Relaxed structures from a DFT study of Pt at the Σ11 (113)[1-10] symmetric tilt grain boundary in fcc Rh

They can include metastable forms and reference structures, such as a clean host or a free molecule. Learned potentials proposed many of the starting structures, and made any amorphous part.

A periodic cell (PtRh167), relaxed in r2SCAN with the first 21 atoms held:
168
Lattice="9.4061 4.4566 0 0 8.9132 0 0 0 27.7499" pbc="T T T"
Rh 1.344 3.24 0
Rh 4.031 3.24 0
Rh 6.719 3.24 0
Rh 0 7.696 0
Rh 2.687 7.696 0
Rh 5.375 7.696 0
Rh 8.062 7.696 0
Rh 0 1.211 1.266
Rh 1.344 5.667 1.266
Rh 4.031 5.668 1.266
Rh 6.719 5.668 1.266
Rh 2.687 10.124 1.266
Rh 5.375 10.124 1.266
Rh 8.062 10.124 1.266
Rh 0 1.211 26.484
Rh 1.344 5.667 26.484
Rh 4.031 5.668 26.484
Rh 6.719 5.668 26.484
Rh 2.687 10.124 26.484
Rh 5.375 10.124 26.484
Rh 8.062 10.124 26.484
Rh 2.686 3.65 2.325
Rh 5.373 3.65 2.325
Rh 1.342 8.106 2.325
Rh 4.029 8.106 2.325
Rh 6.717 8.106 2.325
Rh 9.405 8.106 2.325
Rh 8.061 12.563 2.325
Rh 1.343 1.629 3.506
Rh -0.001 6.085 3.506
Rh 2.687 6.085 3.506
Rh 5.374 6.085 3.506
Rh 8.062 6.085 3.506
Rh 4.03 10.542 3.506
Rh 6.718 10.542 3.506
Rh 1.343 4.052 4.644
Rh 4.03 4.052 4.644
Rh 6.717 4.052 4.644
Rh 2.686 8.509 4.645
Rh 5.374 8.509 4.645
Rh 8.062 8.508 4.644
Rh 9.405 12.965 4.645
Rh 2.685 2.028 5.79
Rh 1.341 6.484 5.789
Rh 4.029 6.484 5.789
Rh 6.717 6.484 5.79
Rh 9.404 6.484 5.79
Rh 5.373 10.941 5.79
Rh 8.06 10.941 5.79
Rh 2.686 4.46 6.935
Rh 5.374 4.459 6.935
Rh 8.061 4.46 6.936
Rh 1.342 8.916 6.935
Rh 4.03 8.916 6.935
Rh 6.717 8.916 6.936
Rh 9.405 8.916 6.935
Rh 1.344 2.435 8.081
Rh 4.031 2.435 8.081
Rh -0.001 6.892 8.08
Rh 2.687 6.891 8.08
Rh 5.375 6.892 8.08
Rh 8.062 6.892 8.081
Rh 6.718 11.349 8.081
Rh 1.342 4.867 9.225
Rh 4.03 4.867 9.225
Rh 6.717 4.868 9.225
Rh 9.405 4.867 9.228
Rh 2.686 9.322 9.223
Rh 5.373 9.324 9.228
Rh 8.061 9.324 9.225
Rh 2.686 2.835 10.366
Rh 5.375 2.835 10.365
Rh 1.341 7.289 10.363
Rh 4.03 7.289 10.363
Rh 6.716 7.29 10.365
Rh 9.402 7.292 10.365
Rh 8.061 11.746 10.365
Rh 1.335 0.811 11.531
Rh 0 5.269 11.546
Rh 2.687 5.272 11.546
Rh 5.374 5.269 11.546
Rh 8.06 5.27 11.545
Rh 4.038 9.724 11.531
Rh 6.72 9.727 11.545
Rh 1.334 3.264 12.605
Rh 4.036 3.264 12.605
Rh 6.718 3.253 12.608
Rh 2.685 7.694 12.603
Rh 5.374 7.708 12.608
Rh 8.058 7.709 12.608
Rh 9.402 12.165 12.608
Rh 1.337 5.682 13.874
Rh 4.031 5.681 13.873
Rh 6.718 5.679 13.873
Rh 9.384 5.677 13.873
Pt 2.684 10.123 13.874
Rh 5.39 10.133 13.874
Rh 8.056 10.136 13.873
Rh 1.334 3.264 15.145
Rh 4.035 3.264 15.145
Rh 6.718 3.253 15.141
Rh 2.685 7.694 15.147
Rh 5.374 7.708 15.142
Rh 8.057 7.709 15.141
Rh 9.402 12.165 15.142
Rh 1.335 0.812 16.218
Rh 0 5.27 16.202
Rh 2.687 5.273 16.203
Rh 5.374 5.27 16.202
Rh 8.06 5.271 16.203
Rh 4.038 9.725 16.217
Rh 6.72 9.728 16.203
Rh 2.686 2.835 17.382
Rh 5.375 2.835 17.384
Rh 1.342 7.289 17.386
Rh 4.03 7.289 17.386
Rh 6.716 7.29 17.383
Rh 9.402 7.292 17.384
Rh 8.062 11.746 17.383
Rh 1.342 4.866 18.524
Rh 4.03 4.866 18.524
Rh 6.717 4.866 18.524
Rh 9.405 4.866 18.522
Rh 2.686 9.321 18.526
Rh 5.374 9.323 18.522
Rh 8.061 9.323 18.524
Rh 1.343 2.436 19.668
Rh 4.031 2.436 19.668
Rh -0.001 6.892 19.669
Rh 2.687 6.892 19.669
Rh 5.375 6.892 19.669
Rh 8.062 6.893 19.668
Rh 6.718 11.35 19.669
Rh 2.686 4.46 20.814
Rh 5.374 4.46 20.814
Rh 8.061 4.46 20.814
Rh 1.342 8.916 20.815
Rh 4.03 8.916 20.815
Rh 6.717 8.916 20.813
Rh 9.405 8.916 20.814
Rh 2.685 2.027 21.96
Rh 1.342 6.483 21.96
Rh 4.029 6.483 21.96
Rh 6.717 6.484 21.96
Rh 9.404 6.484 21.96
Rh 5.373 10.94 21.96
Rh 8.06 10.94 21.96
Rh 1.343 4.053 23.105
Rh 4.03 4.053 23.105
Rh 6.717 4.053 23.106
Rh 2.686 8.51 23.105
Rh 5.374 8.51 23.105
Rh 8.062 8.51 23.106
Rh 9.404 12.967 23.105
Rh 1.343 1.629 24.244
Rh 2.686 6.085 24.244
Rh 5.374 6.085 24.244
Rh 8.061 6.085 24.244
Rh 4.03 10.542 24.244
Rh 6.718 10.542 24.244
Rh 9.405 10.542 24.244
Rh 2.686 3.648 25.425
Rh 5.373 3.648 25.426
Rh 1.342 8.105 25.425
Rh 4.029 8.105 25.425
Rh 6.716 8.105 25.425
Rh 9.404 8.105 25.425
Rh 8.06 12.562 25.425

A periodic cell (PtRh167), relaxed in r2SCAN with the first 21 atoms held:
168
Lattice="9.4061 4.4566 0 0 8.9132 0 0 0 27.7499" pbc="T T T"
Rh 1.344 3.24 0
Rh 4.031 3.24 0
Rh 6.719 3.24 0
Rh 0 7.696 0
Rh 2.687 7.696 0
Rh 5.375 7.696 0
Rh 8.062 7.696 0
Rh 0 1.211 1.266
Rh 1.344 5.667 1.266
Rh 4.031 5.668 1.266
Rh 6.719 5.668 1.266
Rh 2.687 10.124 1.266
Rh 5.375 10.124 1.266
Rh 8.062 10.124 1.266
Rh 0 1.211 26.484
Rh 1.344 5.667 26.484
Rh 4.031 5.668 26.484
Rh 6.719 5.668 26.484
Rh 2.687 10.124 26.484
Rh 5.375 10.124 26.484
Rh 8.062 10.124 26.484
Rh 2.686 3.651 2.325
Rh 5.373 3.65 2.324
Rh 1.342 8.107 2.325
Rh 4.03 8.107 2.325
Rh 6.717 8.107 2.325
Rh 9.404 8.107 2.325
Rh 8.06 12.564 2.325
Rh 1.343 1.631 3.506
Rh 2.687 6.087 3.506
Rh 5.375 6.087 3.506
Rh 8.062 6.087 3.506
Rh 4.03 10.544 3.506
Rh 6.718 10.544 3.506
Rh 9.405 10.543 3.506
Rh 1.342 4.055 4.644
Rh 4.03 4.055 4.644
Rh 6.718 4.055 4.645
Rh 2.686 8.511 4.643
Rh 5.373 8.511 4.645
Rh 8.061 8.511 4.644
Rh 9.404 12.967 4.643
Rh 2.685 2.031 5.789
Rh 1.341 6.486 5.789
Rh 4.029 6.487 5.789
Rh 6.716 6.488 5.789
Rh 9.404 6.487 5.789
Rh 5.372 10.944 5.789
Rh 8.06 10.944 5.789
Rh 2.686 4.463 6.935
Rh 5.373 4.464 6.934
Rh 8.061 4.463 6.936
Rh 1.342 8.918 6.932
Rh 4.029 8.92 6.936
Rh 6.717 8.921 6.934
Rh 9.405 8.919 6.935
Rh 1.343 2.44 8.081
Rh 4.032 2.44 8.08
Rh 2.688 6.894 8.08
Rh 5.374 6.895 8.081
Rh 8.06 6.897 8.08
Rh 6.718 11.352 8.08
Rh 9.404 11.351 8.08
Rh 1.342 4.874 9.226
Rh 4.029 4.87 9.227
Rh 6.715 4.871 9.225
Rh 9.396 4.869 9.213
Rh 2.694 9.325 9.213
Rh 5.375 9.328 9.225
Rh 8.06 9.326 9.227
Rh 2.693 2.85 10.362
Rh 5.374 2.839 10.366
Rh 1.341 7.282 10.363
Rh 4.03 7.295 10.366
Rh 6.714 7.296 10.366
Rh 9.396 7.306 10.362
Rh 8.058 11.751 10.366
Pt 1.342 0.82 11.55
Rh 2.69 5.274 11.546
Rh 5.376 5.274 11.548
Rh 8.043 5.273 11.55
Rh 4.047 9.73 11.55
Rh 6.715 9.73 11.549
Rh 9.4 9.73 11.546
Rh 1.341 3.278 12.62
Rh 4.03 3.257 12.612
Rh 6.713 3.255 12.612
Rh 2.696 7.696 12.619
Rh 5.375 7.712 12.612
Rh 8.058 7.713 12.612
Rh 9.392 12.152 12.618
Rh 1.34 5.681 13.876
Rh 4.025 5.687 13.876
Rh 6.713 5.684 13.878
Rh 9.393 5.687 13.893
Rh 2.693 10.144 13.893
Rh 5.373 10.141 13.878
Rh 8.06 10.144 13.877
Rh 1.34 3.258 15.147
Rh 4.029 3.261 15.144
Rh 6.715 3.258 15.144
Rh 2.683 7.716 15.147
Rh 5.371 7.715 15.144
Rh 8.057 7.718 15.144
Rh 9.402 12.173 15.147
Rh 1.342 0.82 16.206
Rh 2.686 5.277 16.205
Rh 5.373 5.277 16.203
Rh 8.06 5.278 16.205
Rh 4.03 9.735 16.204
Rh 6.717 9.734 16.203
Rh 9.404 9.734 16.205
Rh 2.685 2.84 17.385
Rh 5.372 2.841 17.384
Rh 1.341 7.296 17.385
Rh 4.029 7.296 17.385
Rh 6.716 7.297 17.384
Rh 9.403 7.297 17.385
Rh 8.059 11.753 17.385
Rh 1.341 4.872 18.524
Rh 4.029 4.872 18.524
Rh 6.716 4.872 18.524
Rh 9.403 4.871 18.525
Rh 2.686 9.328 18.525
Rh 5.372 9.328 18.524
Rh 8.06 9.328 18.524
Rh 1.342 2.441 19.669
Rh 4.03 2.441 19.669
Rh 2.686 6.897 19.669
Rh 5.374 6.898 19.669
Rh 8.061 6.898 19.669
Rh 6.717 11.354 19.669
Rh 9.405 11.354 19.669
Rh 2.685 4.464 20.815
Rh 5.372 4.464 20.815
Rh 8.06 4.464 20.815
Rh 1.342 8.92 20.815
Rh 4.029 8.921 20.815
Rh 6.717 8.921 20.815
Rh 9.404 8.92 20.815
Rh 2.685 2.03 21.96
Rh 1.341 6.487 21.961
Rh 4.029 6.487 21.961
Rh 6.716 6.487 21.961
Rh 9.403 6.487 21.96
Rh 5.372 10.944 21.961
Rh 8.059 10.944 21.961
Rh 1.342 4.056 23.105
Rh 4.029 4.056 23.105
Rh 6.717 4.056 23.105
Rh 2.686 8.513 23.105
Rh 5.373 8.513 23.105
Rh 8.06 8.513 23.105
Rh 9.404 12.969 23.105
Rh 1.342 1.631 24.244
Rh 2.686 6.087 24.244
Rh 5.373 6.087 24.245
Rh 8.061 6.087 24.244
Rh 4.03 10.544 24.245
Rh 6.717 10.544 24.245
Rh 9.405 10.544 24.245
Rh 2.685 3.649 25.425
Rh 5.373 3.649 25.426
Rh 1.341 8.106 25.425
Rh 4.029 8.106 25.426
Rh 6.716 8.106 25.425
Rh 9.404 8.106 25.425
Rh 8.06 12.563 25.425

A periodic cell (PtRh167), relaxed in r2SCAN with the first 21 atoms held:
168
Lattice="9.4061 4.4566 0 0 8.9132 0 0 0 27.7499" pbc="T T T"
Rh 1.344 3.24 0
Rh 4.031 3.24 0
Rh 6.719 3.24 0
Rh 0 7.696 0
Rh 2.687 7.696 0
Rh 5.375 7.696 0
Rh 8.062 7.696 0
Rh 0 1.211 1.266
Rh 1.344 5.667 1.266
Rh 4.031 5.668 1.266
Rh 6.719 5.668 1.266
Rh 2.687 10.124 1.266
Rh 5.375 10.124 1.266
Rh 8.062 10.124 1.266
Rh 0 1.211 26.484
Rh 1.344 5.667 26.484
Rh 4.031 5.668 26.484
Rh 6.719 5.668 26.484
Rh 2.687 10.124 26.484
Rh 5.375 10.124 26.484
Rh 8.062 10.124 26.484
Rh 2.686 3.65 2.325
Rh 5.373 3.65 2.325
Rh 1.342 8.107 2.325
Rh 4.029 8.107 2.325
Rh 6.717 8.107 2.325
Rh 9.404 8.107 2.325
Rh 8.06 12.564 2.325
Rh 1.343 1.63 3.506
Rh -0.001 6.087 3.506
Rh 2.687 6.087 3.506
Rh 5.373 6.087 3.505
Rh 8.061 6.087 3.506
Rh 4.031 10.544 3.506
Rh 6.719 10.544 3.505
Rh 1.342 4.055 4.644
Rh 4.03 4.055 4.644
Rh 6.717 4.055 4.644
Rh 2.686 8.511 4.644
Rh 5.374 8.511 4.644
Rh 8.061 8.511 4.644
Rh 9.405 12.968 4.643
Rh 2.685 2.03 5.788
Rh 1.341 6.487 5.789
Rh 4.029 6.487 5.789
Rh 6.716 6.488 5.79
Rh 9.403 6.487 5.788
Rh 5.372 10.944 5.79
Rh 8.06 10.944 5.789
Rh 2.686 4.464 6.934
Rh 5.374 4.464 6.934
Rh 8.061 4.463 6.934
Rh 1.342 8.919 6.933
Rh 4.029 8.92 6.934
Rh 6.716 8.921 6.934
Rh 9.405 8.92 6.934
Rh 1.343 2.438 8.079
Rh 4.03 2.439 8.08
Rh -0.001 6.896 8.08
Rh 2.687 6.896 8.08
Rh 5.373 6.897 8.079
Rh 8.061 6.896 8.08
Rh 6.719 11.354 8.079
Rh 1.342 4.873 9.226
Rh 4.032 4.873 9.224
Rh 6.718 4.871 9.226
Rh 9.403 4.87 9.223
Rh 2.687 9.327 9.223
Rh 5.372 9.328 9.226
Rh 8.057 9.33 9.224
Rh 2.696 2.838 10.348
Rh 9.393 7.295 10.348
Rh 5.376 2.839 10.364
Rh 1.341 7.299 10.367
Rh 4.029 7.294 10.367
Rh 6.713 7.296 10.364
Rh 8.06 11.751 10.367
Rh 1.342 0.801 11.534
Rh 2.696 5.289 11.537
Rh 5.377 5.276 11.546
Rh 8.06 5.276 11.547
Rh 4.03 9.732 11.547
Rh 6.714 9.732 11.546
Rh 9.394 9.745 11.537
Pt 1.341 3.255 12.62
Rh 4.043 3.258 12.61
Rh 6.714 3.259 12.61
Rh 2.687 7.715 12.611
Rh 5.374 7.715 12.61
Rh 8.045 7.715 12.61
Rh 9.401 12.171 12.611
Rh 1.34 5.702 13.885
Rh 4.028 5.685 13.874
Rh 6.714 5.683 13.876
Rh 9.4 5.672 13.884
Rh 2.686 10.129 13.884
Rh 5.371 10.14 13.876
Rh 8.057 10.142 13.874
Rh 4.03 3.257 15.145
Rh 6.714 3.257 15.142
Rh 2.686 7.715 15.144
Rh 5.372 7.713 15.142
Rh 8.057 7.713 15.145
Rh 9.4 12.171 15.143
Rh 1.34 3.254 15.175
Rh 1.342 0.816 16.209
Rh 2.688 5.278 16.204
Rh 5.374 5.276 16.203
Rh 8.059 5.275 16.204
Rh 4.031 9.732 16.204
Rh 6.716 9.733 16.203
Rh 9.403 9.734 16.204
Rh 2.688 2.838 17.389
Rh 5.373 2.839 17.385
Rh 1.341 7.295 17.385
Rh 4.03 7.295 17.384
Rh 6.715 7.296 17.385
Rh 9.401 7.294 17.389
Rh 8.059 11.752 17.384
Rh 1.342 4.87 18.524
Rh 4.03 4.87 18.525
Rh 6.716 4.87 18.524
Rh 9.403 4.869 18.526
Rh 2.686 9.326 18.526
Rh 5.373 9.327 18.524
Rh 8.059 9.327 18.525
Rh 1.343 2.439 19.67
Rh 4.03 2.439 19.67
Rh 2.686 6.896 19.669
Rh 5.374 6.896 19.669
Rh 8.061 6.896 19.67
Rh 6.717 11.353 19.669
Rh 9.405 11.353 19.669
Rh 2.685 4.463 20.815
Rh 5.373 4.463 20.815
Rh 8.06 4.463 20.815
Rh 1.342 8.919 20.816
Rh 4.03 8.919 20.815
Rh 6.717 8.919 20.815
Rh 9.404 8.92 20.815
Rh 2.685 2.029 21.961
Rh 1.341 6.486 21.96
Rh 4.028 6.486 21.961
Rh 6.715 6.486 21.962
Rh 9.403 6.486 21.961
Rh 5.373 10.942 21.962
Rh 8.06 10.943 21.961
Rh 1.342 4.056 23.105
Rh 4.029 4.055 23.105
Rh 6.717 4.055 23.106
Rh 2.686 8.512 23.105
Rh 5.373 8.512 23.106
Rh 8.061 8.512 23.105
Rh 9.404 12.969 23.105
Rh 1.342 1.63 24.244
Rh 2.686 6.087 24.245
Rh 5.373 6.086 24.245
Rh 8.061 6.087 24.245
Rh 4.03 10.543 24.245
Rh 6.717 10.543 24.245
Rh 9.405 10.543 24.245
Rh 2.685 3.649 25.425
Rh 5.373 3.649 25.426
Rh 1.341 8.106 25.426
Rh 4.029 8.106 25.426
Rh 6.716 8.106 25.425
Rh 9.404 8.106 25.425
Rh 8.06 12.562 25.426

A periodic cell (PtRh167), relaxed in r2SCAN with the first 21 atoms held:
168
Lattice="9.4061 4.4566 0 0 8.9132 0 0 0 27.7499" pbc="T T T"
Rh 1.344 3.24 0
Rh 4.031 3.24 0
Rh 6.719 3.24 0
Rh 0 7.696 0
Rh 2.687 7.696 0
Rh 5.375 7.696 0
Rh 8.062 7.696 0
Rh 0 1.211 1.266
Rh 1.344 5.667 1.266
Rh 4.031 5.668 1.266
Rh 6.719 5.668 1.266
Rh 2.687 10.124 1.266
Rh 5.375 10.124 1.266
Rh 8.062 10.124 1.266
Rh 0 1.211 26.484
Rh 1.344 5.667 26.484
Rh 4.031 5.668 26.484
Rh 6.719 5.668 26.484
Rh 2.687 10.124 26.484
Rh 5.375 10.124 26.484
Rh 8.062 10.124 26.484
Rh 2.686 3.65 2.325
Rh 5.373 3.65 2.325
Rh 1.342 8.106 2.325
Rh 4.03 8.106 2.325
Rh 6.717 8.107 2.325
Rh 9.404 8.106 2.325
Rh 8.06 12.563 2.325
Rh 1.343 1.628 3.506
Rh -0.001 6.085 3.506
Rh 2.687 6.085 3.506
Rh 5.375 6.085 3.506
Rh 8.062 6.086 3.507
Rh 4.031 10.541 3.505
Rh 6.718 10.542 3.507
Rh 1.343 4.052 4.644
Rh 4.03 4.052 4.644
Rh 6.718 4.053 4.644
Rh 2.686 8.508 4.643
Rh 5.374 8.509 4.644
Rh 8.061 8.509 4.644
Rh 9.405 12.965 4.644
Rh 2.686 2.025 5.786
Rh 1.342 6.483 5.789
Rh 4.03 6.483 5.789
Rh 6.717 6.485 5.789
Rh 9.404 6.484 5.792
Rh 5.373 10.941 5.791
Rh 8.06 10.942 5.789
Rh 2.686 4.46 6.935
Rh 5.377 4.46 6.934
Rh 8.062 4.459 6.936
Rh 1.342 8.914 6.933
Rh 4.031 8.914 6.933
Rh 6.717 8.915 6.936
Rh 9.402 8.917 6.934
Rh 1.334 2.432 8.067
Rh 4.04 2.431 8.067
Rh 0 6.89 8.083
Rh 2.687 6.894 8.082
Rh 5.375 6.89 8.083
Rh 8.06 6.892 8.081
Rh 6.72 11.348 8.081
Rh 1.333 4.879 9.221
Rh 4.04 4.879 9.221
Rh 6.72 4.868 9.228
Rh 9.404 4.866 9.228
Rh 2.686 9.305 9.22
Rh 5.375 9.322 9.228
Rh 8.059 9.325 9.228
Pt 2.686 2.834 10.363
Rh 5.393 2.833 10.37
Rh 1.339 7.289 10.369
Rh 4.033 7.289 10.369
Rh 6.719 7.29 10.369
Rh 9.385 7.29 10.37
Rh 8.059 11.746 10.369
Rh 1.334 0.801 11.558
Rh 2.687 5.281 11.559
Rh 5.376 5.268 11.552
Rh 8.06 5.268 11.552
Rh 4.039 9.714 11.558
Rh 6.72 9.725 11.552
Rh 9.404 9.725 11.552
Rh 1.336 3.254 12.628
Rh 4.035 3.254 12.628
Rh 6.719 3.251 12.616
Rh 2.686 7.704 12.612
Rh 5.373 7.709 12.613
Rh 8.058 7.708 12.616
Rh 9.404 12.165 12.613
Rh 1.34 5.68 13.88
Rh 4.029 5.68 13.88
Rh 6.715 5.678 13.877
Rh 9.402 5.677 13.88
Rh 2.684 10.133 13.879
Rh 5.373 10.133 13.88
Rh 8.059 10.135 13.877
Rh 1.339 3.251 15.149
Rh 4.03 3.251 15.149
Rh 6.716 3.25 15.145
Rh 2.685 7.709 15.144
Rh 5.373 7.707 15.144
Rh 8.06 7.707 15.145
Rh 9.402 12.164 15.144
Rh 1.343 0.813 16.204
Rh 2.687 5.271 16.204
Rh 5.375 5.27 16.205
Rh 8.062 5.27 16.204
Rh 4.031 9.726 16.204
Rh 6.718 9.726 16.204
Rh 9.405 9.727 16.205
Rh 2.686 2.833 17.383
Rh 5.374 2.833 17.386
Rh 1.342 7.29 17.384
Rh 4.03 7.29 17.384
Rh 6.717 7.29 17.385
Rh 9.404 7.289 17.386
Rh 8.061 11.746 17.385
Rh 1.343 4.865 18.524
Rh 4.03 4.865 18.524
Rh 6.718 4.865 18.525
Rh 9.405 4.865 18.525
Rh 2.686 9.322 18.524
Rh 5.374 9.321 18.525
Rh 8.061 9.321 18.525
Rh 1.343 2.435 19.669
Rh 4.031 2.435 19.669
Rh 0 6.891 19.669
Rh 2.687 6.891 19.668
Rh 5.374 6.891 19.669
Rh 8.062 6.891 19.669
Rh 6.718 11.348 19.669
Rh 2.686 4.459 20.814
Rh 5.374 4.458 20.815
Rh 8.061 4.459 20.815
Rh 1.343 8.915 20.815
Rh 4.03 8.915 20.815
Rh 6.717 8.915 20.815
Rh 9.405 8.915 20.815
Rh 2.685 2.026 21.961
Rh 1.342 6.483 21.96
Rh 4.029 6.482 21.961
Rh 6.716 6.483 21.961
Rh 9.404 6.482 21.961
Rh 5.373 10.939 21.961
Rh 8.06 10.939 21.961
Rh 1.343 4.053 23.105
Rh 4.03 4.053 23.105
Rh 6.717 4.053 23.105
Rh 2.686 8.509 23.105
Rh 5.373 8.509 23.105
Rh 8.061 8.509 23.105
Rh 9.405 12.966 23.105
Rh 1.343 1.628 24.244
Rh 2.686 6.085 24.244
Rh 5.374 6.085 24.244
Rh 8.061 6.085 24.245
Rh 4.03 10.541 24.245
Rh 6.718 10.541 24.245
Rh 9.405 10.541 24.245
Rh 2.686 3.648 25.425
Rh 5.373 3.648 25.426
Rh 1.342 8.105 25.425
Rh 4.029 8.105 25.425
Rh 6.717 8.105 25.425
Rh 9.404 8.105 25.425
Rh 8.06 12.562 25.425

A slab (PtRh167), relaxed in r2SCAN with the first 21 atoms held:
168
Lattice="9.4061 4.4566 0 0 8.9132 0 0 0 39.15" pbc="T T F"
Rh 1.341 5.662 18.885
Rh 4.028 5.662 18.885
Rh 6.716 5.662 18.885
Rh 9.403 5.662 18.885
Rh 2.685 10.119 18.885
Rh 5.372 10.119 18.885
Rh 8.059 10.119 18.885
Rh 1.341 3.236 20.149
Rh 4.028 3.236 20.149
Rh 6.716 3.236 20.149
Rh 2.685 7.693 20.149
Rh 5.372 7.693 20.149
Rh 8.059 7.693 20.149
Rh 9.403 12.149 20.149
Rh 1.341 5.663 21.413
Rh 4.028 5.664 21.413
Rh 6.716 5.664 21.413
Rh 9.403 5.664 21.413
Rh 2.685 10.12 21.413
Rh 5.372 10.12 21.413
Rh 8.059 10.12 21.413
Pt 2.684 10.153 6.428
Rh 1.335 5.705 6.473
Rh 4.032 5.705 6.474
Rh 6.716 5.699 6.477
Rh 9.398 5.699 6.471
Rh 5.375 10.156 6.471
Rh 8.057 10.156 6.477
Rh 1.326 3.27 7.446
Rh 4.044 3.27 7.446
Rh 6.72 3.255 7.44
Rh 2.685 7.702 7.447
Rh 5.374 7.713 7.449
Rh 8.056 7.711 7.44
Rh 9.401 12.169 7.449
Rh 5.369 5.245 8.647
Rh 8.058 5.248 8.643
Rh 2.684 5.253 8.643
Rh 6.716 9.704 8.643
Rh 9.405 9.702 8.646
Rh 1.332 0.788 8.664
Rh 4.036 9.701 8.664
Rh 2.684 2.837 9.774
Rh 5.373 2.836 9.777
Rh 1.34 7.289 9.779
Rh 4.027 7.289 9.779
Rh 6.715 7.291 9.777
Rh 9.4 7.293 9.777
Rh 8.059 11.747 9.777
Rh 1.341 4.863 10.914
Rh 4.027 4.863 10.914
Rh 6.714 4.866 10.915
Rh 9.404 4.864 10.909
Rh 2.684 9.319 10.915
Rh 5.371 9.321 10.909
Rh 8.061 9.323 10.915
Rh 1.339 2.433 12.053
Rh 4.027 2.433 12.053
Rh 2.683 6.889 12.054
Rh 5.371 6.89 12.055
Rh 8.057 6.891 12.053
Rh 6.715 11.348 12.053
Rh 9.402 11.346 12.054
Rh 2.683 4.458 13.218
Rh 5.371 4.458 13.217
Rh 8.06 4.459 13.213
Rh 1.34 8.914 13.219
Rh 4.027 8.914 13.219
Rh 6.712 8.916 13.213
Rh 9.401 8.915 13.217
Rh 2.683 2.026 14.351
Rh 1.339 6.482 14.352
Rh 4.027 6.482 14.352
Rh 6.715 6.483 14.351
Rh 9.402 6.483 14.352
Rh 5.37 10.94 14.352
Rh 8.057 10.94 14.351
Rh 1.34 4.048 15.504
Rh 4.027 4.048 15.504
Rh 6.714 4.048 15.505
Rh 2.683 8.505 15.504
Rh 5.372 8.505 15.504
Rh 8.059 8.505 15.505
Rh 9.401 12.962 15.504
Rh 1.34 1.623 16.642
Rh 2.684 6.08 16.642
Rh 5.371 6.08 16.642
Rh 8.058 6.08 16.642
Rh 4.028 10.537 16.642
Rh 6.715 10.537 16.642
Rh 9.402 10.537 16.642
Rh 2.684 3.644 17.822
Rh 5.371 3.644 17.822
Rh 1.34 8.101 17.821
Rh 4.027 8.101 17.821
Rh 6.715 8.1 17.821
Rh 9.402 8.1 17.822
Rh 8.059 12.557 17.821
Rh 2.683 3.645 22.473
Rh 5.371 3.645 22.473
Rh 1.34 8.102 22.473
Rh 4.027 8.102 22.473
Rh 6.715 8.102 22.474
Rh 9.402 8.102 22.473
Rh 8.058 12.558 22.473
Rh 1.34 1.626 23.655
Rh 2.684 6.082 23.656
Rh 5.371 6.082 23.655
Rh 8.059 6.082 23.655
Rh 4.027 10.539 23.656
Rh 6.715 10.539 23.655
Rh 9.402 10.539 23.655
Rh 1.34 4.052 24.797
Rh 4.027 4.052 24.797
Rh 6.715 4.052 24.797
Rh 2.683 8.509 24.797
Rh 5.371 8.509 24.797
Rh 8.058 8.509 24.797
Rh 9.402 12.966 24.797
Rh 2.683 2.028 25.936
Rh 1.339 6.485 25.936
Rh 4.027 6.485 25.936
Rh 6.714 6.485 25.936
Rh 9.402 6.485 25.936
Rh 5.37 10.941 25.936
Rh 8.058 10.941 25.936
Rh 2.683 4.46 27.097
Rh 5.371 4.46 27.096
Rh 8.058 4.46 27.097
Rh 1.339 8.917 27.097
Rh 4.027 8.917 27.097
Rh 6.714 8.917 27.097
Rh 9.402 8.917 27.097
Rh 1.34 2.435 28.241
Rh 4.028 2.435 28.241
Rh 2.684 6.892 28.241
Rh 5.372 6.892 28.241
Rh 8.059 6.892 28.241
Rh 6.715 11.349 28.241
Rh 9.403 11.349 28.241
Rh 1.34 4.863 29.371
Rh 4.028 4.863 29.371
Rh 6.715 4.864 29.371
Rh 9.402 4.863 29.371
Rh 2.684 9.32 29.371
Rh 5.371 9.32 29.371
Rh 8.059 9.32 29.371
Rh 2.684 2.819 30.505
Rh 5.371 2.819 30.505
Rh 1.34 7.275 30.505
Rh 4.028 7.275 30.505
Rh 6.715 7.275 30.505
Rh 9.402 7.275 30.505
Rh 8.059 11.732 30.505
Rh 1.341 0.826 31.71
Rh 2.685 5.282 31.71
Rh 5.372 5.282 31.71
Rh 8.06 5.282 31.71
Rh 4.029 9.739 31.71
Rh 6.716 9.739 31.71
Rh 9.403 9.739 31.71
Rh 1.339 3.272 32.673
Rh 4.027 3.272 32.673
Rh 6.714 3.272 32.673
Rh 2.683 7.729 32.673
Rh 5.37 7.729 32.673
Rh 8.058 7.729 32.673
Rh 9.402 12.185 32.673
